Computed values

C2H6Hg2O6Te2 [C2/c] (at 6 GPa) was studied in HSE06+D3, where its calculated energy band gap equals 2.89 eV.